non-crystalline Zn2SiO4, reaction Si-O + H2 → Si-H + H-O of one molecule with one Si-O bond, scission of one typical 1.6 Å bond, first shell of attacked Si: 4 O, of departing O: 1 Si + 2 Zn, O-centered angles involving this bond 96° and 149° by rev-vdW-DF2 on r2SCAN+rVV10 geometries (remark: not checked against measurements; a learned potential made the glass; the search is unsure in glasses with a metal) => energy of the molecule beside the bond before it reacts (relative to the free gas and the empty glass) 0.19 eV